First-principles data

monoclinic K3NdBi2Se6 in No. 12
functional: HSE
remark: 4f levels left out
theoretical minimum direct band gap: 2.68 eV

tetragonal CrGeRuO6 in No. 102
functional: HSE
theoretical minimum direct band gap: 1.27 eV

orthorhombic Ca2AcNbN4 in No. 31
functional: HSE
theoretical minimum direct band gap: 3.12 eV
theoretical band-gap energy (incl. SOC): 2.94 eV
theoretical min. direct gap (incl. SOC): 3.03 eV

tetragonal LiCmSe2 in No. 141
functional: HSE
theoretical minimum direct band gap: 2.51 eV
theoretical band-gap energy (incl. SOC): 2.19 eV